Calculated properties

Task: estimate the r²SCAN result for a pair made of aluminum-site yttrium and the nitrogen vacancy (Y<sub>Al</sub>–V<sub>N</sub>) in AlN (in its lowest form at each charge) (remark: the spin is unsure; not checked against measurements).
Answer: relaxation volume (charge -1, Fermi level at the valence band top) 11.5 Å³, relaxation volume (charge -1, Fermi level at the conduction band bottom) 4.7 Å³, slope of the formation energy with tensile biaxial strain in the (001) plane (charge -1, Fermi level at the valence band top) -361 meV/%, slope of the formation energy with tensile strain under uniaxial stress along [100] (charge -1, Fermi level at the valence band top, minimum over orientations) -155 meV/% and slope of the formation energy with tensile strain under uniaxial stress along [100] (charge -1, Fermi level at the valence band top, maximum over orientations) -116 meV/%